Simulation summary

formula & space group & system & functional & result \\
\hline
cubic KBa$_3$Ta$_4$O$_{12}$ & Im-3m & - & r2SCAN & average volume per atom 13 Å^3/atom \\
monoclinic CuCdAlTe$_3$ & Cm & - & HSE06 & smallest HSE06 direct gap between the first and second conduction bands near the band edge (up to 5 eV) 0.83 eV \\
monoclinic Ra$_4$Ba$_2$Hf$_5$TiO$_{18}$ & C2/m & - & r2SCAN & ε$_{inf}$ 4.61; minimum optical vibrational frequency 67 cm^-1; highest phonon frequency at Γ with the non-analytical term correction 774 cm^-1 \\
monoclinic K$_7$Ba$_5$Cu$_7$O$_{12}$ & Cm & temperature: 300 & Boltzmann equation in the hybrid HSE06 & mean phonon thermal conductivity at room temperature from Boltzmann transport with the HSE06 hybrid functional 1.47 W/mK; lattice thermal conductivity along the least conductive direction at room temperature (BTE, HSE06) 1.36 W/mK; ratio of largest to smallest principal lattice thermal conductivity at room temperature from the phonon Boltzmann equation at the HSE06 level 1.12; average frequency-normalised phonon broadening at room temperature at the HSE06 level 4.0 %; fraction of the lattice thermal conductivity due to wave-like tunneling at room temperature with the HSE06 hybrid functional 22 % \\